DFT results

Q: What does SOGGA give for WRuCoAl9 in R3?
A: The average DOS within approximately ±0.4 eV of the Fermi level is 0.374 states/eV per atom, the spin polarization near E_F is -36.14 % and the largest local spin magnetic moment μ_spin is 0.942 Bohr magnetons.

Task: estimate the HSE06+D3(BJ) result for Zr2WNbS8 in #156 (pressure: 0.5 GPa).
Answer: average DOS within approximately ±0.4 eV of the Fermi level 0.223 states/eV per atom

Q: What does DFT (PBEsol) give for Co9Cu5 in Amm2 (+2.4% biaxial strain in the (001) plane)?
A: The average DOS within approximately ±0.4 eV of the Fermi level is 1.000 states/eV per atom, the spin polarization near E_F is -63.92 %, the largest local spin magnetic moment μ_spin is 1.604 Bohr magnetons and the mean in-plane normal stress in the tension-positive convention is 7.944 GPa.

Task: estimate the MS-PBEl result for TaSr6O8 in #225 ((001) in-plane biaxial strain of -1%).
Answer: average DOS within approximately ±0.4 eV of the Fermi level 0.271 states/eV per atom, strain energy per atom 1.881 meV per atom and mean in-plane normal stress in the tension-positive convention -1.512 GPa

Q: What does rev-vdW-DF2 give for Te3As4 in R-3m (-3% uniaxial strain along [0001]) (remark: doubtful: the k-mesh, or the interpolation on it, may be too coarse)?
A: The average DOS within approximately ±0.4 eV of the Fermi level is 0.203 states/eV per atom.

Q: What does HSE06 hybrid DFT give for Nb3Hf3N4O6 in #38 (remark: doubtful: the average over energy may be far from the value at the Fermi level itself, and can even change the other way)?
A: The average DOS within approximately ±0.4 eV of the Fermi level is 0.175 states/eV per atom.

Q: What does MS0 give for VSSe in #8 (spin-unpolarized)?
A: The average DOS within approximately ±0.4 eV of the Fermi level is 0.644 states/eV per atom.

Task: estimate the r2SCAN meta-GGA result for SnFe10Ge in #12.
Answer: average DOS within approximately ±0.4 eV of the Fermi level 0.590 states/eV per atom, spin polarization near E_F -42.45 % and largest local spin magnetic moment μ_spin 2.790 Bohr magnetons

Q: What does HSE06 hybrid DFT give for TiBa2O3H in #71?
A: The average DOS within approximately ±0.4 eV of the Fermi level is 0.124 states/eV per atom, the shear modulus (VRH average) is 48.90 GPa, the Hill-averaged Young's modulus is 125.0 GPa, the highest Γ-point phonon frequency of the simulation cell is 1466 cm^-1, the Voigt-Reuss-Hill Poisson ratio ν_VRH is 0.279 and the longitudinal acoustic velocity (polycrystalline average) is 5.246 km/s.

Q: What does DFT (PBEsol) give for MoCd12 in Im-3?
A: The average DOS within approximately ±0.4 eV of the Fermi level is 0.427 states/eV per atom.

Q: What does r2SCAN meta-GGA give for Tl2Zn4NbTa in #123 ((110) in-plane biaxial strain of -1%)?
A: The average DOS within approximately ±0.4 eV of the Fermi level is 0.264 states/eV per atom, the strain energy per atom is 2.572 meV per atom and the mean in-plane normal stress in the tension-positive convention is -2.428 GPa.

Task: estimate the r2SCAN+rVV10 result for MoWCoNi2Si4 in C2 (C2 order with 0% unlike pairs).
Answer: average DOS within approximately ±0.4 eV of the Fermi level 0.461 states/eV per atom and total-energy difference E − E(ordered Cm) -0.717 meV per atom

Task: estimate the HSE12 result for NiLa2Sb in #62.
Answer: average DOS within approximately ±0.4 eV of the Fermi level 0.543 states/eV per atom

Q: What does DFT (PBEsol) give for Al2Sr4C in #141 (using the Sr4In2C cell parameters)?
A: The average DOS within approximately ±0.4 eV of the Fermi level is 0.914 states/eV per atom.

Task: estimate the DFT-LDA result for ReRbO3Cl in #11.
Answer: average DOS within approximately ±0.4 eV of the Fermi level 0.317 states/eV per atom and largest local spin magnetic moment μ_spin 0.000 Bohr magnetons

Q: What does r2SCAN+rVV10 give for Au2Ni6La4SiGe7 in #121?
A: The average DOS within approximately ±0.4 eV of the Fermi level is 0.526 states/eV per atom.

Task: estimate the r2SCAN meta-GGA result for SiCP2 in #4.
Answer: average DOS within approximately ±0.4 eV of the Fermi level 0.227 states/eV per atom

Task: estimate the HSEsol+SOC result for In2AuCuPd6 in #2 ((001) in-plane biaxial strain of -1.6%).
Answer: average DOS within approximately ±0.4 eV of the Fermi level 0.275 states/eV per atom

Q: What does r2SCAN+rVV10 give for MnGeSb2O8 in #65 (remark: not the ground state)?
A: The average DOS within approximately ±0.4 eV of the Fermi level is 0.112 states/eV per atom, the spin polarization near E_F is 81.34 % and the largest local spin magnetic moment μ_spin is 4.175 Bohr magnetons.

Q: What does HSE06 hybrid DFT give for Ni6PtPd3 in #8 (Cm-type order, 41% pairs of dissimilar atoms)?
A: The average DOS within approximately ±0.4 eV of the Fermi level is 0.281 states/eV per atom, the spin polarization near E_F is -22.38 % and the largest local spin magnetic moment μ_spin is 1.308 Bohr magnetons.

Q: What does DFT (PBEsol) give for FeSi5 in #140 ((001) in-plane biaxial strain of -3%)?
A: The average DOS within approximately ±0.4 eV of the Fermi level is 0.505 states/eV per atom, the strain energy per atom is 25.28 meV per atom and the mean in-plane normal stress in the tension-positive convention is -10.74 GPa.

Task: estimate the optB88-vdW result for VTa4CrB6 in #10.
Answer: average DOS within approximately ±0.4 eV of the Fermi level 0.312 states/eV per atom

Q: What does r2SCAN meta-GGA give for Cu3AsTe4 in Pmn21 (+1.5% biaxial strain in the (001) plane)?
A: The average DOS within approximately ±0.4 eV of the Fermi level is 0.420 states/eV per atom, the strain energy per atom is 3.665 meV per atom and the mean in-plane normal stress in the tension-positive convention is 1.566 GPa.

Q: What does r2SCAN meta-GGA give for Ga4N2PAs in #156 (P3m1-type order, 40% pairs of dissimilar atoms)?
A: The average DOS within approximately ±0.4 eV of the Fermi level is 0.068 states/eV per atom.

Task: estimate the r2SCAN meta-GGA result for Mn4WNb in #164 ((0001) in-plane biaxial strain of +2%) (remark: doubtful: the average over energy may be far from the value at the Fermi level itself, and can even change the other way).
Answer: average DOS within approximately ±0.4 eV of the Fermi level 1.346 states/eV per atom

Task: estimate the PBEsol+SOC result for Ni2GeS4 in Fd-3m.
Answer: average DOS within approximately ±0.4 eV of the Fermi level 0.683 states/eV per atom

Q: What does SG4 give for Pt5Au6 in #71?
A: The average DOS within approximately ±0.4 eV of the Fermi level is 0.831 states/eV per atom.

Q: What does DFT-LDA give for Pt6IrMn in #139?
A: The average DOS within approximately ±0.4 eV of the Fermi level is 1.102 states/eV per atom and the largest local spin magnetic moment μ_spin is 3.736 Bohr magnetons.

Q: What does SOGGA give for Co2La3N6 in #139?
A: The average DOS within approximately ±0.4 eV of the Fermi level is 0.762 states/eV per atom, the spin polarization near E_F is -17.72 % and the largest local spin magnetic moment μ_spin is 0.601 Bohr magnetons.

Task: estimate the r2SCAN meta-GGA result for Ga3B2SbN3As3 in #157 (pressure: 3 GPa).
Answer: average DOS within approximately ±0.4 eV of the Fermi level 0.197 states/eV per atom

Q: What does HSE03 give for HfTiZr2O2 in P1?
A: The average DOS within approximately ±0.4 eV of the Fermi level is 0.273 states/eV per atom.

Q: What does DFT (PBEsol) give for Ni3Cr3Ca2SrP6 in #22 (pressure: 9 GPa)?
A: The average DOS within approximately ±0.4 eV of the Fermi level is 0.606 states/eV per atom.